First-principles data

MACE-MPA-0 (machine-learned potential) gives Ni2Te3 (R-3) a C44 of 26.52 GPa, a polycrystalline Poisson's ratio ν (Hill average) of 0.301, a longitudinal wave velocity of the polycrystalline aggregate of 3.619 km s⁻¹, a S-wave velocity of the polycrystalline material of 1.930 km s⁻¹ and a ΘD (elastic) of 230.4 K.

PET-OMat-S (machine-learned potential) gives CaLaMn4Ge4 (P4/mmm) a C44 of 64.09 GPa, a polycrystalline Poisson's ratio ν (Hill average) of 0.261, a longitudinal wave velocity of the polycrystalline aggregate of 4.936 km s⁻¹, a S-wave velocity of the polycrystalline material of 2.806 km s⁻¹ and a ΘD (elastic) of 355.5 K.

MACE-MPA-0 (machine-learned potential) predicts that Li₃Sc₄Zn (P4/mmm) (constrained to the Sc₄Pd₃Zn lattice) has a C44 of 32.31 GPa, a polycrystalline Poisson's ratio ν (Hill average) of 0.349, a longitudinal wave velocity of the polycrystalline aggregate of 5.354 km s⁻¹, a S-wave velocity of the polycrystalline material of 2.578 km s⁻¹ and a ΘD (elastic) of 327.7 K.

PET-OMAD-S (machine-learned potential) predicts that Sc2AsSb (R-3m) has a C44 of 63.89 GPa, a polycrystalline Poisson's ratio ν (Hill average) of 0.275, a longitudinal wave velocity of the polycrystalline aggregate of 4.934 km s⁻¹, a S-wave velocity of the polycrystalline material of 2.750 km s⁻¹ and a ΘD (elastic) of 325.3 K.